Calculated properties

Ti2PS2 in R-3m / r²SCAN+rVV10 / reflectance trough wavelength: 530 nm / R_min at the reflectivity dip: 35 %
tetragonal ordered Ag3Ta0.5Nb0.5Te4 in P-4m2 / r²SCAN+rVV10 / shear elastic modulus: 10.8 GPa / Young's modulus (Y): 28.1 GPa / Poisson ratio (ν): 0.30 / D_calc: 6.31 g/cc / B: 22.8 GPa / A^U: 0.49
monoclinic K4RuO5 in C2 / DFT (r2SCAN) / electron effective mass for density of states calculations: 13 mₑ / conduction band effective density of states Nc at 300 K: 1.1e+21 cm⁻³ / E(next same-spin CB) − E(lowest CB): 0.02 eV / hole effective mass mp*: 41 mₑ / density-of-states mass md* for holes: 31 mₑ / effective density of states at the valence band edge at 300 K: 4.2e+21 cm⁻³
monoclinic Au4Ga2Sn5 in C2/m / DFT (r2SCAN) / Re εr at 633 nm wavelength: -28 / imaginary dielectric function ε2(633 nm): 20
monoclinic Li4MnV3O8 in C2/m / r²SCAN+U / main component Vzz of the EFG tensor at Mn: -4.40 ×10²¹ V/m² / EFG asymmetry parameter η at the Mn site: 0.28 / magnitude of CQ(Mn): 35.1 MHz / Mn NQR frequency ν_NQR (highest line): 10.4 MHz
orthorhombic TaV3C2 in Imma / DFT (r2SCAN) / main component Vzz of the EFG tensor at Ta: 31.1 ×10²¹ V/m² / EFG asymmetry parameter η at the Ta site: 0.95 / magnitude of CQ(Ta): 2386 MHz / Ta NQR frequency ν_NQR (highest line): 462 MHz
Ti5PtSb3 in P63/mcm / DFT (r2SCAN) / perceptual lightness L*: 75 / a* value: 0.00 / b* value: 6 / C* (CIELAB color): 6
orthorhombic Nb12Sn3As in Pmmm / DFT (r2SCAN) / Bader partial charge averaged over Nb sites: 0.35 e / Bader partial charge averaged over Sn sites: -0.98 e / Bader partial charge averaged over As sites: -1.27 e
orthorhombic CaZnOSe in Pca2_1 / r²SCAN with spin–orbit coupling / valence-band spin splitting: 19 meV / linear spin-splitting coefficient for holes: 0.24 eV Å / CB spin splitting: 0.00 meV
monoclinic Ba3Pd4As4 in C2/m / DFT (r2SCAN) / barium 5p occupation number per atom: 6.0 / centroid of the occupied Ba 5p PDOS (EF = 0): -13.34 eV / palladium 4d occupation number per atom: 9.4 / centroid of the occupied Pd 4d PDOS (EF = 0): -2.97 eV / arsenic 4s occupation number per atom: 1.7 / centroid of the occupied As 4s PDOS (EF = 0): -10.94 eV
orthorhombic Sc2ZrRu2 in Cmmm / DFT (r2SCAN) / width of the hyperbolic region: 0.00 eV / average interband contribution to Im(ε) in the 800–2500 nm range: 19
HfZr2Sn in P4/mmm / DFT (r2SCAN) / free-carrier plasma frequency: 3.74 eV / RMS Fermi velocity: 3.62 ×10⁵ m/s / ρ·λ: 13.7 ×10⁻¹⁶ Ω m² / min. plasma freq.: 3.69 eV / maximum Drude plasma frequency: 3.84 eV / ρλ product along the best axis: 13.1 ×10⁻¹⁶ Ω m²